Computed values

compound, symmetry, case, functional, a-axis length [Å], cell parameter along the c axis [Å], mass density [g/cm^3], mean nearest-neighbour distance [Å], shortest Se–X distance (X in the first shell) [Å], maximum first-shell Se–neighbour separation r_max [Å]
TaNbSe8, P422, +1.6% biaxial strain in the (001) plane, PBE, 6.088, 6.457, 6.284, 2.628, 2.611, 2.700